According to r2SCAN+rVV10, the reaction Mo(cht)(CO)3 → Mo(cht)(CO)2* + CO* (Mo(cht)(CO)3 = tricarbonyl(cycloheptatriene)molybdenum) at a full inhibitor layer of acetylacetone (enol) (bound by Hacac → C5H7O2* + ½ H2; 3.4 per nm²) on bare TiN(100) (1.78 nm² cell) (remark: not checked against measurements; from a constrained structure, not a true saddle) has an energy of the transition state with respect to the separated reactants of 3.61 eV and a change in transition-state energy on inhibition, inhibited minus uninhibited, most favourable site on each surface of 4.66 eV.

At the optB88-vdW//r2SCAN+rVV10 level, the reaction Hf(NMe2)4 → Hf(NMe2)3* + NMe2* (Hf(NMe2)4 = tetrakis(dimethylamido)hafnium) at a full inhibitor layer of aniline (bound by aniline → C6H6N* + ½ H2; 3.4 per nm²) on bare WC(0001) with W termination (lateral cell area: 0.88 nm²) (remark: not checked against measurements; from a constrained structure, not a true saddle; the layer has a lower form) shows an energy of the transition state with respect to the separated reactants of 5.65 eV and a change in transition-state energy on inhibition, inhibited minus uninhibited, most favourable site on each surface of 8.25 eV.

According to HSE06-D3(BJ)//r2SCAN+rVV10, the reaction O-[C10H23Si]* + MoO2Cl2 → O-MoOCl2(O[C10H23Si])* at a full inhibitor layer of (dimethylamino)dimethyl(octyl)silane (bound by SiMe2(nOct)(NMe2) + H* → SiC10H23* + C2H7N; 2.8 per nm²) on amorphous SiO2 with 4.1 OH per nm² (1.45 nm² cell) (remark: not checked against measurements; an unconfirmed saddle; one patch of a glass that a learned potential made; the slab has a lower form) has an energy of the transition state with respect to the separated reactants of 1.43 eV and an activation barrier relative to the adsorbed state of 2.23 eV.

According to r2SCAN+rVV10, the reaction MoO2Cl2 → MoOCl2* + O* at a full inhibitor layer of aniline (bound by aniline → C6H6N* + H*; 2.7 per nm²) on bare (010) surface plane of NiSi (Pnma indexing, shortest cell edge along b) (lateral cell area: 1.13 nm²) (remark: not checked against measurements; the slab has a lower form) has an energy of the transition state with respect to the separated reactants of -1.84 eV, an activation barrier relative to the adsorbed state of 1.26 eV, a change in transition-state energy on inhibition, inhibited minus uninhibited, most favourable site on each surface of 0.61 eV and a final-state energy with products adsorbed, relative to reactants at infinite separation of -2.17 eV.

At the r2SCAN+rVV10 level, the reaction [C4H9S]* + MoCl5 → Cl* + [C4H9S]MoCl4 at a full inhibitor layer of butanethiol (bound by BuSH → C4H9S* + ½ H2; 6.1 per nm²) on W(110) (clean surface) (lateral cell area: 1.48 nm²) (remark: not checked against measurements; the top may be a constrained point on the way into the layer) shows an energy of the transition state with respect to the separated reactants of 1.08 eV.

At the rev-vdW-DF2//r2SCAN+rVV10 level, the reaction [C2H3O2]* + CoCp2 → C5H5* + [C2H3O2]Co(C5H5)* (CoCp2 = bis(cyclopentadienyl)cobalt) at a full inhibitor layer of acetic acid (bound by AcOH → C2H3O2* + ½ H2; 7.6 per nm²) on bare Ru(0001) (1.57 nm² cell) (remark: not checked against measurements; from a constrained structure, not a true saddle) shows an energy of the transition state with respect to the separated reactants of 5.23 eV and an activation barrier relative to the adsorbed state of 5.53 eV.

According to HSE06-D3(BJ)//r2SCAN+rVV10, the reaction O-H* + MoCl5 → O-MoCl4* + HCl at a full inhibitor layer of (dimethylamino)trimethylsilane (bound by SiMe3(NMe2) + H* → SiC3H9* + C2H7N; 2.7 per nm²) on amorphous MoO3 with 4.1 OH per nm² (a model of molybdenum's native oxide) (1.46 nm² cell) (remark: not checked against measurements; a surface atom is drawn up, over an unknown barrier; from a constrained structure, not a true saddle; its electronic state is in doubt; may be too low, as electrons probably enter the slab's coarsely sampled conduction band; one patch of a glass that a learned potential made; the true top may be higher) has an energy of the transition state with respect to the separated reactants of -0.43 eV, an activation barrier relative to the adsorbed state of -0.09 eV and a change in transition-state energy on inhibition, inhibited minus uninhibited, most favourable site on each surface of -0.31 eV.

According to HSE06-D3(BJ)//r2SCAN+rVV10, the reaction Ru(acac)2* + H2 → RuH(acac)* + Hacac on amorphous Ta2O5 with 4.7 OH per nm², carrying the product of O-H* + Ru(acac)3 → O-Ru(acac)2* + Hacac (lateral cell area: 1.27 nm²) (remark: not checked against measurements; a higher saddle may lie on the way; a structure isn't fully relaxed; an unconfirmed saddle; one patch of a glass that a learned potential made; the slab has a lower form) has an energy of the transition state with respect to the separated reactants of 0.69 eV.